{"formula": "Sc2Zr4Sn3C3", "sg": "C2/c", "xc": "r2SCAN", "minimum Zr–C interatomic distance [Å]": 2.29, "minimum Sc–C interatomic distance [Å]": 2.32, "minimum Sc–Sn interatomic distance [Å]": 3.11}
{"formula": "LaScCu2Sn2", "sg": "P-3m1", "xc": "r2SCAN", "minimum Cu–Sn interatomic distance [Å]": 2.62, "minimum Sc–Cu interatomic distance [Å]": 2.86, "minimum La–Sn interatomic distance [Å]": 3.32}